Within r2SCAN+D4, a neutral gallium antisite on the zinc site (site 1 of 2) in Zn3GaO4 [I-42m, no. 121] (supercell of 32 atoms) is found to have an electronic DOS in a window of about ±0.4 eV centered on the Fermi energy of 0.101 states/eV per atom.
A cadmium substitutional on zinc in La4Pt3Zn [Pmm2, no. 25] (1/4 substitution) was studied in HISS, where its electronic DOS in a window of about ±0.4 eV centered on the Fermi energy equals 0.620 states/eV per atom.